Compound	Symmetry	System	Method	Remark	Result	measured
zinc-blende SiGe	F-43m	(110) surface, 4.0 Å film, hydrogen-capped	LDA	-	ionization potential 4.83 eV	-
fcc Cu	-	neutral vacancy (V_Cu), 27-atom supercell, elemental reference states	PBEsol	-	formation enthalpy 1.16 eV	Cu (Fm-3m): vacancy formation energy 1.3 eV (monovacancy formation enthalpy, quenching)
AgCu	P3m1, #156	-	r2SCAN	-	calculated energy gap 0.00 eV	-
PtNiGe2(010) surface	Pmc21, #26	t_film = 12.1 Å	PBE	-	specific surface energy 1.56 J m-2	-
WMoC(11-20) surface	R3m, #160	t_film = 6.0 Å	optB88-vdW	-	E_vac − EF 4.33 eV	-
In2GaAl2P5	Cm, #8	-	PBE	-	hole eff. mass (directional harmonic avg.) 0.249 m_0; VRH shear modulus G 40.40 GPa; modulus of elasticity (Hill average) 102.0 GPa	-
Ti2NbCN2	Immm, #71	substitutional Mo impurity at the Ti site (Mo_Ti), dopant: Mo, 25%	PBE	-	electronic DOS in a window of about ±0.4 eV centered on the Fermi energy 0.402 states/eV per atom	-
WC-type NbN	-	-	PBE	-	E_form -1.17 eV/atom	NbN (phase not stated): formation enthalpy -237.7 kJ/mol (298 K)
CsCuO	Cmcm	F substituting for O, 8.33% F	r²SCAN+D4	-	calculated width of the largest electronic gap close to EF 0.918 eV; calculated HOMO-LUMO gap 0.000 eV	-
Pb3Sn2Se2Te3	Imm2, #44	-	SCAN	doubtful: so small a gap may close between the k-points	calculated energy gap 0.08 eV	-
PbSiGe2	P-4m2, #115	substitutional Sb impurity at the Si site (Sb_Si), sublattice concentration 1/8	PBE	-	electronic DOS in a window of about ±0.4 eV centered on the Fermi energy 0.158 states/eV per atom	-
β-Si3N4	-	neutral N-site vacancy (V_N) (site 2 of 2), 28-site supercell, μ_Si at the Si-rich limit	PBE+D3	doubtful: it includes the strain energy of another functional's geometry	formation enthalpy 3.36 eV	-
NiAs-type IrSn	P63/mmc	(11-20) surface, 4.0 Å film	PBEsol	doubtful	electronic DOS in a window of about ±0.2 eV centered on the Fermi energy 0.987 states/eV per atom	-
Ni4GeSi3	Pm	-	PET-OMat-S (machine-learned potential)	-	VRH shear modulus G 58.48 GPa; modulus of elasticity (Hill average) 155.9 GPa	-
Hf2S(10-10) surface	P63/mmc, #194	t_film = 5.9 Å	PBE	-	specific surface energy 2.01 J m-2	-
alpha-quartz GeO2(0001) surface	P3121, #152	t_film = 9.6 Å	PBE+D3(BJ)	-	specific surface energy 0.86 J m-2	-